First-principles data

| compound | case | functional | remark | binding energy of the Mo 3d5/2 photoemission line (zero at the Fermi level, calibrated using one measured line) [eV] | Mo 3d5/2 core-level shift with respect to the substrate line [eV] | initial-state contribution to the Mo 3d5/2 core-level shift relative to the substrate peak [eV] | core-hole screening contribution to the Mo 3d5/2 BE shift relative to the substrate signal [eV] |
|---|---|---|---|---|---|---|---|
| O(2×1)/Mo(110) with threefold-hollow adsorption at θ_O = 0.5 | surface Mo atom (bonded to H, O and 10 Mo, and to O of the adsorbate; 1.1 Å below the adsorbate-free surface's top heavy atom) beside reacted acetylacetone (enol) (split into C5H7O2 (on Mo) and H (on Mo)), at a coverage of 0.89/nm² | r2SCAN ΔSCF on r2SCAN+rVV10 geometries | its lab check passed, but had no case like this; other products may be lower | 228.26 | 0.37 | 0.52 | -0.15 |